DFT results

Q: What does HSE06-D3(BJ)//r2SCAN+rVV10 with a CCSD(T) cluster correction give for the reaction Si2H6(g) + H* → Si2H5* + H2(g) (exchange with a surface group; the molecule's Si atom gives one of its own H atoms to the leaving group, and takes the surface's) at a surface Si atom on hydrogen-terminated Si(111) surface (1.15 nm² cell) (remark: not checked against measurements)?
A: The activation barrier (from the adsorbed state) is 2.34 eV, the transition-state energy (relative to the separated reactants) is 2.05 eV, the reverse barrier (from the adsorbed products) is 2.45 eV and the overall barrier (largest rise from any state to a later one, desorption included) is 2.34 eV.

Q: What does B2GP-PLYP-D3(BJ)//ωB97X-D3(BJ) give for the gas-phase dissociative ionization e⁻ + ReO(NH2) → ReO + NH2⁺ + 2 e⁻ (remark: not checked against measurements; a ground state's spin is unsure; lacks the spin-orbit correction)?
A: The thermochemical threshold energy at 0 K is 15.36 eV.

Q: What does r2SCAN+rVV10 give for the reaction Si-C + HBr → Si-Br + H-C of one molecule with one Si-C bond in a-SiCN:H with 39 at.% H (modeled as Si36N22C28H54) (at one 1.87 Å bond picked for a low product, with the attacked Si bonded to 1 H, 1 N and 2 C, and the leaving C to 4 Si at angles of 104°, 108° and 129° to the bond, with the molecule beside it, before it reacts) (remark: the glass is a bond-switching model)?
A: The Bader charge of the attacked Si is 2.83 e, the Bader charge of the leaving C is -2.82 e, the Bader charge of the molecule's Br is -0.17 e and the Bader charge of the transferred H is 0.16 e.

Q: What does transition-state theory on optB88-vdW//r2SCAN+rVV10 give for the reaction O-H* + Ru(dmpd)2 → O-Ru(dmpd)* + Hdmpd (Ru(dmpd)2 = bis(2,4-dimethylpentadienyl)ruthenium) at a full inhibitor layer of bis(dimethylamino)dimethylsilane (bound by SiMe2(NMe2)2 + H* → SiC4H12N* + C2H7N; 2.1 per nm²), less one molecule per cell, on amorphous SiO2 with 4.1×10¹⁴ OH/cm² (1.45 nm² cell, gas at 10 Pa) (remark: not checked against measurements; one patch of a glass that a learned potential made; the reference layer relaxed to a lower form; the slab has a lower form; with estimated vibrations)?
A: The Arrhenius activation energy of the reaction from the adsorbed state (250 °C) is 1.21 eV, the log10 of the rate constant of the reaction from the adsorbed state in s⁻¹ (250 °C) is 2.2, the log10 of the reverse rate constant in s⁻¹ (250 °C) is 4.0, the Arrhenius activation energy of desorption of the gaseous product (250 °C) is 1.47 eV, the log10 of the rate constant of desorption of the gaseous product in s⁻¹ (250 °C) is 5.5 and the log10 of the reaction probability per collision (250 °C) is -7.4.

Q: What does RPBE + transition-state theory with a kT/h prefactor give for a Si dangling bond (backed by three C) near the interface of nitrided SiO2 on the polar faces of 4H-SiC (0.7 Å into the 4H-SiC from interface 1, the Si face, (0001), of 4H-SiC against nitrided SiO2, total charge 0, reaction: Si• + HF → Si-F + H) (remark: one path at one site in one model; the reactants have a lower arrangement; not checked against measurements)?
A: The log10 of the zero-point-corrected forward rate per second (at 125 °C) is 4.6 and the log10 of the zero-point-corrected forward rate per second (at 400 °C) is 8.2.

Task: estimate the rev-vdW-DF2 result for the reaction SiH4* → SiH3* + H* on Si-terminated tetragonal WSi2(112) (remark: this method missed its lab check).
Answer: activation barrier from the adsorbed reactant 0.45 eV and energy of the transition state relative to the gas-phase reactant 0.22 eV

Task: estimate the PBEsol result for monoclinic (P21/c) Hf0.5Zr0.5O2 with Dy on 6.25% of the cation sites and compensating vacancies on 1.56% of the O sites (stress-free, one quasi-random Hf15Zr15Dy2O63 cell) (remark: not checked against measurements).
Answer: energy relative to the polar Pca21 phase -45.6 meV per formula unit

Q: What does LAK on r2SCAN geometries give for an O atom (bonded to 2 In and 1 Ga; 3.52 Å from the defect) at interstitial H (charge +1; as a hydroxyl; nearest metals Ga at 2.5 Å, In at 2.7 Å, In at 3.0 Å, In at 3.3 Å and Zn at 3.5 Å) in amorphous In-Ga-Zn oxide (In:Ga:Zn = 2:1:1) (remark: such values missed their lab check; a learned potential made the glass)?
A: The quadrupole coupling C_Q of ¹⁷O is 4.08 MHz.

Task: estimate the transition-state theory on rev-vdW-DF2//r2SCAN+rVV10 result for Mo(C6H6)2 adsorbed on a full inhibitor layer of acetylacetone (enol) (bound by Hacac → C5H7O2* + ½ H2; 3.4 per nm²) on bare TiN(100) (1.78 nm² cell) (remark: not checked against measurements; a structure isn't fully relaxed; its electronic state is in doubt; with estimated vibrations).
Answer: Arrhenius activation energy of molecular desorption (250 °C) 0.40 eV, log10 of the rate constant of molecular desorption in s⁻¹ (150 °C) 11.6 and log10 of the rate constant of molecular desorption in s⁻¹ (250 °C) 12.6

Q: What does r2SCAN+rVV10 give for NF3 adsorbed on a bare Si0.5Ge0.5(100) slab, p(2×2), dimers buckled (coverage 0.82 per nm², intact) (remark: this method missed its lab check; one random arrangement of the alloy; at best metastable, as a reacted form is lower in r2SCAN+rVV10)?
A: The adsorption energy (negative if bound) is -0.29 eV.

Q: What does HSE06//r2SCAN+rVV10 give for the reaction O(surface) + 2 HF(g) → 2 F(surface) + H2O(g) on initially bare monoclinic ZrO2(-111), after replacing 6.8 O per nm² by 2 F each (1.33 nm² cell) (remark: not checked against measurements)?
A: The mean reaction energy (from zero up to this coverage) is -1.63 eV and the mean reaction energy (from 5.3 per nm² up to this coverage) is -1.07 eV.

Task: estimate the CCSD(T)//PBE0-D3(BJ) result for the gas-phase reaction CaF2 → CaF + F (remark: not checked against measurements).
Answer: bond dissociation enthalpy at 298 K 579.9 kJ/mol